DFT results

We ran RPBE at r2SCAN's lattice on a vanadium atom occupying a Si lattice site adjacent to a F interstitial in 4H-carborundum (4H host, defect with charge +2 and Cs point-group symmetry) and found that its length of the defect's F-C bond is 1.467 Å.